DFT results

r2SCAN+rVV10 gives the reaction TiCl4 → TiCl3* + Cl* on clean Ru(0001) (1.01 nm² cell) (remark: other bonds change too) a Bader charge of the reacting Ru atom at the transition state of -0.05 e, a Bader charge of the reacting Ti atom at the transition state of 1.60 e and a Bader charge of the reacting Cl atom at the transition state of -0.50 e.